Calculated properties

Formula	Space group	Method	Result
Ta2Nb4Mo5W	Cm	TM	density of states within about 0.4 eV of the Fermi level 0.761 states/eV per atom
YPd2B2C	I4/mmm, No. 139	PBEsol+DMFT	largest lasting moment of a d shell in the paramagnet 0.016 μB; largest instantaneous moment of a d shell 0.844 μB; mass enhancement of the quasiparticles 1.019